| crystal | case | theory | remark | bond strength (BDE, 0 K) [eV] |
|---|---|---|---|---|
| the gas-phase dissociation CH2=CF → CH2C + F | parent molecule: 1-fluorovinyl radical | ωB97M-V//ωB97X-D3(BJ) | not checked against measurements | 3.80 |